First-principles data

At the HSE06 on r²SCAN geometries level, an O atom (bonded to 3 Ga at 1.90 to 1.92 Å) in amorphous Ga2O3 (defect-free, quenched sample 5) (remark: such values missed their lab check; a learned potential made the glass) shows a nuclear quadrupole coupling constant C_Q of ¹⁷O of 5.29 MHz.

At the r²SCAN+rVV10 level, the reaction Ga* + 3 F* + 3 Hacac(g) → Ga vacancy + Ga(acac)3(g) + 3 HF(g) at a top Ga atom (originally bonded to 6 F) on six-coordinated surface site of GaF₃(01-12) (cell area 2.01 nm²) (remark: this method missed its lab check on which materials etch) shows an energy of the overall reaction per atom removed of 3.39 eV.

At the r²SCAN+rVV10 on rescaled rev-vdW-DF2 geometries level, N diffusion toward the bulk at the Si-terminated ZrSi₂(021) surface (c < a < b axes, N loading 9.8 atoms/nm² (6 per cell), one atom—the most weakly bound—going from its preferred surface site to its preferred site ≤ 2.58 Å deep, rest of the layer on the surface) (remark: not checked against measurements; the layer reconstructs the surface, and other reconstructions may be lower) shows a ZPE-uncorrected overall barrier of 0.56 eV.

According to r²SCAN ΔSCF on r²SCAN+rVV10 geometries, an O atom (in CHO2; bonded to C; accepting an H bond from O) of reacted HCOOH (split into CHO2 (on La) and H (on O)) on hydroxylated hexagonal La2O3(0001), with 10.0 OH per nm² (coverage 0.83 per nm²) (remark: not checked against measurements; one of several forms of this termination; the surface is metastable, as it has a lower form; other products may be lower; a little less sure, as it converged slowly) has a ΔBE(O 1s) vs. O bonded to C in HCOOH(g) of -3.73 eV and a final-state contribution to the O 1s core-level shift relative to O bonded to C in gas-phase HCOOH of -1.80 eV.